Calculated properties

[r2SCAN meta-GGA] CaLuSi2 [Pmma]: bulk elastic modulus = 74 GPa
[r2SCAN meta-GGA] ScSn2 [P6222]: net spin moment = 0.00 μB per atom